Calculated properties

## trigonal Al3Ni2Ru (P-3m1), +0.75% biaxial strain in the (11-20) plane
LDA results
DOS near E_F (about ±0.2 eV): 0.510 states/eV per atom